Simulation summary

Q: What does GGA-PBEsol give for MgCdZn2O4 in P2/m, No. 10?
A: The electron effective mass m* is 0.19 m0.

Task: estimate the r2SCAN+D3(BJ) result for MgCd2Cl6 in P-31m, No. 162.
Answer: electron effective mass m* 0.41 m0

Q: What does PBE+D3(BJ) give for a 2D slab of Hf2ZrS4Te2 in C2/m, No. 12 (1 ML)?
A: The electron effective mass m* is 0.38 m0.

Q: What does r2SCAN meta-GGA give for Hf2TiSnO8 in Immm?
A: The electron effective mass m* is 0.84 m0.

Task: estimate the DFT-LDA result for YBiSSe2 in R3m, No. 160.
Answer: electron effective mass m* 0.25 m0

Q: What does GGA-PBEsol give for Cs3KP2O6F2 in Pmn21, No. 31?
A: The electron effective mass m* is 0.45 m0.

Q: What does GGA-PBE give for CaMgC4 in Cm?
A: The electron effective mass m* is 0.52 m0.

Task: estimate the GGA-PBE result for a sheet of Sn2PtS3Se3 in Cm (1 layer) (remark: doubtful).
Answer: electron effective mass m* 1.07 m0

Task: estimate the DFT-LDA result for Sb4Se3SI4 in Pm, No. 6.
Answer: electron effective mass m* 0.30 m0

Task: estimate the DFT-LDA result for a sheet of SnPtS2Se2 in Pm (1 layer) (remark: doubtful).
Answer: electron effective mass m* 0.48 m0

Q: What does r2SCAN meta-GGA give for Al3Ga3As4Sb2 in Cm, No. 8?
A: The electron effective mass m* is 0.10 m0.

Q: What does PBE+D4 give for AgAu3As4O12 in C2, No. 5?
A: The electron effective mass m* is 0.73 m0.

Q: What does DFT-LDA give for a 2D slab of MnP2SnSeS5 (remark: doubtful)?
A: The electron effective mass m* is 2.25 m0.

Q: What does r2SCAN meta-GGA give for K3B2TaNb2O12 in Amm2?
A: The electron effective mass m* is 0.64 m0.

Task: estimate the LAK result for Ge3Hf3N8 in C2, No. 5.
Answer: electron effective mass m* 0.59 m0

Q: What does GGA-PBEsol give for W3MoSe4TeS3 in Pm, No. 6 (remark: doubtful)?
A: The electron effective mass m* is 0.62 m0.

Task: estimate the r2SCAN meta-GGA result for InAlAsP in Cm, No. 8.
Answer: electron effective mass m* 0.15 m0

Q: What does MS2 give for Ge2SnSiO8 in P-1, No. 2?
A: The electron effective mass m* is 0.24 m0.

Task: estimate the r2SCAN meta-GGA result for Au6AsPS6 in R3 (remark: doubtful).
Answer: electron effective mass m* 0.34 m0

Q: What does PBE+D3(BJ) give for In3GaSe3S in Cm, No. 8?
A: The electron effective mass m* is 0.10 m0.

Task: estimate the r2SCAN+rVV10 result for Bi2Sc2S3Te3 in Cm, No. 8.
Answer: electron effective mass m* 0.50 m0

Q: What does r2SCAN meta-GGA give for a 2D slab of CdCl2 in R-3m, No. 166 (1 ML)?
A: The electron effective mass m* is 0.47 m0.

Q: What does DFT-LDA give for ZrCl4 in P2/c, No. 13?
A: The electron effective mass m* is 1.65 m0.

Task: estimate the revTPSS result for Mg2GeZnO4 in P2/m, No. 10.
Answer: electron effective mass m* 0.58 m0